First-principles data

According to r2SCAN+rVV10, the band of the Si-O stretch of O bonded to Ga and Si (mixed with the Ga-O stretch of O bonded to Ga and Si; one mode per cell) at the reacting site before the step O-H* + O-SiMe2(NMe2)* → (O)2SiMe2* + HNMe2 (earlier: SiMe2(NMe2)2 binds at O-H and loses NMe2 as HNMe2) on a-InGaZnO$_{4}$ (6.9 OH/nm²) (1.2 nm² cell) (remark: one small patch, and a learned potential made the glass) has an average bond length for the stretching mode of 1.624 angstrom, a Cartesian force constant of the bonded pair projected onto the bond axis of 26.6 eV/Å² and a relative weight of the specified vibration in the band of 64 %.
At the r2SCAN+rVV10 level, the band of the Si-O stretch of OH bonded to Si (mixed with the motion of the slab's own bonds; bend of OH bonded to Si; 7 modes per cell) at the reacting site before the step Hf-O-H* + ZrCl4 → Hf-O-ZrCl3* + HCl (earlier: HfCl4 binds at O-H and loses Cl as HCl, then H2O replaces the grafted group's Cl with OH, releasing HCl (three times)) on α-cristobalite SiO2(101) with 4.9 single silanols per nm² (1.6 nm² cell) shows an average bond length for the stretching mode of 1.620 angstrom, a Cartesian force constant of the bonded pair projected onto the bond axis of 27.8 eV/Å² and a relative weight of the specified vibration in the band of 60 %.
According to GGA-PBEsol, the band of the C-H stretch of CH3 bonded to N (the lower in wavenumber of 2 such; 4 modes per cell) at the reacting site after the step SiMe2(NMe2)2 → SiMe2(NMe2)* + NMe2* on bare α-Al2O3(0001) (1.4 nm² cell) (remark: other bonds also changed, which the equation doesn't show; the product may have lower forms) has an average bond length for the stretching mode of 1.116 angstrom.
At the GGA-PBEsol level, the band of the antisymmetric S-O stretch of O bonded to Hf and S (one mode per cell) at the reacting site after the step OH* + MeSO3H → O3SMe* + H2O on hydroxylated m-HfO$_{2}$($\bar{1}$11) with 2.3 terminal and 2.3 bridging OH groups per nm² (1.3 nm² cell) (remark: the product may have lower forms) shows an average bond length for the stretching mode of 1.488 angstrom.
According to GGA-PBEsol, the band of the antisymmetric Si-C stretch of CH3 bonded to Si (mixed with the rock of CH3 bonded to Si; 2 modes per cell) at the reacting site after the step O-H* + SiMe3(NMe2) → O-SiMe3* + HNMe2 on hydroxyl-covered wurtzite-type ZnO(0001) with 5.6 bridged OH groups per nm² (1.1 nm² cell) (remark: the slab has an unscreened polarization field; the product may have lower forms) has an average bond length for the stretching mode of 1.884 angstrom.
At the r2SCAN+rVV10 level, the band of the Si-N stretch of NH2 bonded to Si (2 modes per cell) at the reacting site after the step N-H* + HfCp(NMe2)3 → N-Hf(C5H5)(NMe2)2* + HNMe2 on β-Si$_{3}$N$_{4}$(0001) (NH$_{2}$: 6.0 nm⁻², NH: 6.0 nm⁻²) (1.5 nm² cell) (remark: the product may have lower forms) shows an average bond length for the stretching mode of 1.722 angstrom, a Cartesian force constant of the bonded pair projected onto the bond axis of 20.7 eV/Å² and a relative weight of the specified vibration in the band of 78 %.
At the GGA-PBEsol level, the band of the Ga-O stretch of OH bonded to Ga (4 modes per cell) at the reacting site before the step O-H* + SiMe3(NMe2) → O-SiMe3* + HNMe2 on GaAs(110) with OH and H coadsorbed one per site on all first-layer Ga and As atoms respectively (1.4 nm² cell) shows an average bond length for the stretching mode of 1.819 angstrom.
At the r2SCAN+rVV10 level, the band of the Si-H stretch of SiH bonded to two Cl and Si (one mode per cell) at the reacting site after the step SiHCl3(g) → SiHCl2* + Cl* (at the two atoms of one dimer (bare Si and bare Si)) on Cl/Si(001)-(2×1) (fully covered apart from the reacting sites) (2.4 nm² cell) (remark: the product may have lower forms) shows an average bond length for the stretching mode of 1.477 angstrom and a Cartesian force constant of the bonded pair projected onto the bond axis of 17.3 eV/Å².